First-principles data

compound  case  method  remark  result
clean TiN(100) surface  reaction [C6H6N]* + Mo(CO)6 → [C6H6N]Mo(CO)5* + CO at a full inhibitor layer of aniline (bound by aniline → C6H6N* + ½ H2; 4.5 per nm²), less one molecule per cell,, A = 1.78 nm², P = 10 Pa  transition-state theory on r²SCAN+rVV10  not checked against measurements; with estimated vibrations  log10 of the rate constant of the reverse reaction in s⁻¹ at 250 °C 8.6; log10 of the reaction probability per surface collision at 250 °C -15.2
O-Co(C$_5$H$_5$)*-modified a-HfO$_2$ (6.7 OH per square nanometre), the chemisorbed product of O-H* + CoCp2 → O-Co(C$_5$H$_5$)* + CpH  reaction Co(C5H5)* + H2 → CoH* + CpH, simulation cell cross-section 1.19 nm²  r²SCAN+rVV10  not checked against measurements; one patch of a glass that a learned potential made; the precursor's own reaction is doubtful; the reference surface relaxed to a lower form  adsorbed-product state energy with respect to the isolated reactants 0.52 eV; reaction energy from the separated reactants to the separated products 1.97 eV; product desorption energy 1.45 eV
amorphous SiO2 with 4.1 OH per nm²  MoO2Cl2 adsorbed on a full inhibitor layer of phenol (bound by phenol + OH* → C6H5O* + H2O; 4.1 per nm²), less one molecule per cell,, 1.45 nm² cell  r²SCAN+rVV10  one patch of a glass that a learned potential made; the slab has a lower form  closest O···Si contact, O of the molecule to Si of the surface 3.09 Å; z(Mo, precursor) − z(top heavy atom, undisturbed layer) -1.7 Å; net QTAIM (Bader) charge of the adsorbed species -0.05 e
clean tungsten (110) surface  reaction Mo(cht)(CO)3 → Mo(cht)(CO)2* + CO* (Mo(cht)(CO)3 = tricarbonyl(cycloheptatriene)molybdenum) at a full inhibitor layer of butylphosphonic acid (bound by BuPO3H2 → PC4H10O3* + ½ H2; 5.4 per nm²), A = 1.48 nm², P = 10 Pa  transition-state theory on r²SCAN+rVV10  not checked against measurements; a structure isn't fully relaxed; from a constrained structure, not a true saddle; the final products' energy is unknown; with estimated vibrations  base-10 logarithm of the per-site net rate in s⁻¹ at 150 °C, assuming no competing reactions -98.1; base-10 logarithm of the per-site net rate in s⁻¹ at 250 °C, assuming no competing reactions -80.2; base-10 logarithm of the per-site net rate in s⁻¹ at 350 °C, assuming no competing reactions -68.0